According to r2SCAN meta-GGA, neutral $\mathrm{Va_{O}}$ (site 1 of 4) in LiGaAs$_2$O$_7$ (C2, monoclinic) (periodic cell with 33 atoms) has a mean outward NN displacement Δr around the defect of -0.208 Å and a maximum displacement of a host atom from its unrelaxed position of 0.257 Å.
At the r2SCAN meta-GGA level, neutral $\mathrm{Si_{Ge}}$ in GeSi$_2$ (I4$_1$/amd, tetragonal) (periodic cell with 30 atoms) shows a mean outward NN displacement Δr around the defect of -0.034 Å and a maximum displacement of a host atom from its unrelaxed position of 0.034 Å.
According to r2SCAN meta-GGA, neutral $\mathrm{Va_{Mo}}$ in La$_2$GeMoO$_8$ (I$\bar{4}$, tetragonal) (periodic cell with 48 atoms) has a mean outward NN displacement Δr around the defect of 0.149 Å and a maximum displacement of a host atom from its unrelaxed position of 0.405 Å.
According to r2SCAN meta-GGA, neutral $\mathrm{Va_{Si}}$ (site 1 of 2) in Fe$_2$AlSi (Pm$\bar{3}$m, cubic) (periodic cell with 32 atoms) has a mean outward NN displacement Δr around the defect of -0.085 Å and a maximum displacement of a host atom from its unrelaxed position of 0.085 Å.
According to r2SCAN meta-GGA, neutral $\mathrm{Va_{Al}}$ (next to 4 Sb) in Ga$_5$Al$_2$As$_2$Sb$_5$ (P1, triclinic) (periodic cell with 28 atoms) has a mean outward NN displacement Δr around the defect of -0.320 Å and a maximum displacement of a host atom from its unrelaxed position of 0.379 Å.
At the r2SCAN meta-GGA level, neutral vanadium on the titanium site in TiV$_7$ (R$\bar{3}$m, rhombohedral) (periodic cell with 32 atoms) shows a mean outward NN displacement Δr around the defect of -0.035 Å and a maximum displacement of a host atom from its unrelaxed position of 0.080 Å.
At the r2SCAN meta-GGA level, a neutral Hf vacancy in CsRbAg2HfSe4 (P2) (36-atom cell) shows a mean outward NN displacement Δr around the defect of -0.295 Å and a maximum displacement of a host atom from its unrelaxed position of 1.102 Å.
At the DFT (PBEsol) level, neutral $\mathrm{Va_{Si}}$ (site 3 of 5) in GeSi$_5$ (P6$_3$mc, hexagonal) (periodic cell with 48 atoms) (remark: doubtful: the cell, or its vacuum, may be too small for this result) shows a mean outward NN displacement Δr around the defect of 0.178 Å and a maximum displacement of a host atom from its unrelaxed position of 0.839 Å.
At the r2SCAN meta-GGA level, a neutral Pt vacancy (site 1 of 4) in Mg2Pt9Sn (P4/mmm) (24-atom cell) shows a mean outward NN displacement Δr around the defect of -0.030 Å and a maximum displacement of a host atom from its unrelaxed position of 0.050 Å.
According to r2SCAN meta-GGA, neutral $\mathrm{Va_{O}}$ (site 1 of 2) in FeSb$_2$O$_6$ (P4$_2$/mnm, tetragonal) (periodic cell with 36 atoms) has a mean outward NN displacement Δr around the defect of -0.043 Å and a maximum displacement of a host atom from its unrelaxed position of 0.166 Å.
At the DFT (PBEsol) level, neutral $\mathrm{Se_{S}}$ (next to 1 Cd and 3 Mg) in MgCd$_4$S$_3$Se$_2$ (P1, triclinic) (periodic cell with 30 atoms) shows a mean outward NN displacement Δr around the defect of 0.087 Å and a maximum displacement of a host atom from its unrelaxed position of 0.094 Å.
According to r2SCAN+D3(BJ), neutral $\mathrm{Va_{S}}$ (site 1 of 4) in Ti$_2$TaMoS$_8$ (Imm2, orthorhombic) (periodic cell with 24 atoms) has a mean outward NN displacement Δr around the defect of 0.122 Å and a maximum displacement of a host atom from its unrelaxed position of 0.355 Å.
At the r2SCAN meta-GGA level, neutral $\mathrm{Va_{Zn}}$ (site 1 of 3) in Ca$_6$Zn$_5$Ga (Cmmm, orthorhombic) (periodic cell with 36 atoms) shows a mean outward NN displacement Δr around the defect of -0.013 Å and a maximum displacement of a host atom from its unrelaxed position of 0.127 Å.
At the r2SCAN+rVV10 level, a neutral W vacancy (site 3 of 3) in WSe2 (P-6m2) (36-atom cell) shows a mean outward NN displacement Δr around the defect of 0.006 Å and a maximum displacement of a host atom from its unrelaxed position of 0.070 Å.
According to r2SCAN meta-GGA, neutral $\mathrm{Te_{As}}$ in Sc$_3$As$_2$Te (I4/mmm, tetragonal) (periodic cell with 30 atoms) has a mean outward NN displacement Δr around the defect of 0.177 Å and a maximum displacement of a host atom from its unrelaxed position of 0.278 Å.
According to r2SCAN meta-GGA, neutral $\mathrm{Va_{C}}$ (site 1 of 6) in SnSi$_5$C$_6$ (Cm, monoclinic) (periodic cell with 36 atoms) has a mean outward NN displacement Δr around the defect of -0.019 Å and a maximum displacement of a host atom from its unrelaxed position of 0.213 Å.